{"compound": "BeIn2N4Si", "space_group": "I-42m, tetragonal", "method": "DFT (LDA)", "volume per atom [Å³/atom]": 11.3}